DFT results

Crystal; System; Theory; Remark; Result
amorphous SiO2 with 4.1 Si-CH3 per nm²; etch step (*O)3Si(CH3) + HF(g) + H2O(g) → (*O)3SiF + CH4(g) + H2O(g) (HF replacing CH3, with H2O as the proton's relay), reactant-state bonds at one Si centre: r(Si–O) = 1.62/1.64/1.67 Å, r(Si–C) = 1.85 Å, cell area = 1.45 nm²; transition-state theory on ωB97M-V//r2SCAN+rVV10 with a CCSD(T) cluster correction; "r2SCAN+rVV10 missed its lab check on barriers; a lower path may exist; may include the release of crowding strain; one patch of a glass that a learned potential made; one site of one small amorphous model"; "log10 of the rate constant of crossing the barrier in s⁻¹ (from the adsorbed state, 25 °C) -30.2; log10 of the rate constant of crossing the barrier in s⁻¹ (from the adsorbed state, 250 °C) -12.6; log10 of the rate constant of crossing the barrier in s⁻¹ (from the adsorbed state, 600 °C) -3.3"
Si0.5Ge0.5(100) (2×1) reconstruction with one Cl on each atom of the dimers; "etch step (*Ge)GeCl3 + Cl(g) → *Ge• + GeCl4(g) (Cl• breaking the last Ge-Ge back bond; once the site has reacted with 2 Cl2), site with one Ge initially bonded to three Cl (2.17, 2.17, 2.18 Å) and one Ge (2.57 Å), cell area 1.22 nm²"; transition-state theory on rev-vdW-DF2//r2SCAN+rVV10; "r2SCAN+rVV10 missed its lab check on barriers; a lower path may exist; includes the strain of a crowded layer; one random arrangement of the alloy; semilocal DFT tends to lower or remove radicals' barriers"; "log10 of the rate constant of crossing the barrier in s⁻¹ (from the adsorbed state, 25 °C) 8.2; log10 of the rate constant of crossing the barrier in s⁻¹ (from the adsorbed state, 250 °C) 10.0; log10 of the rate constant of crossing the barrier in s⁻¹ (from the adsorbed state, 600 °C) 10.9"
otherwise hydrogen-covered silicon (110) surface; reaction SiHCl3(g) → SiHCl2* + Cl* (dissociative adsorption) at two top atoms that surface each other across a trough (bare Si and bare Si), A = 1.25 nm² per surface cell; transition-state theory on HSE06-D3(BJ)//r2SCAN+rVV10; r2SCAN+rVV10 missed its lab check on barriers; "log10 of the rate constant of crossing the barrier in s⁻¹ (from the adsorbed state, 800 °C) 10.7; log10 of the rate constant of crossing the barrier in s⁻¹ (from the adsorbed state, 1000 °C) 10.9"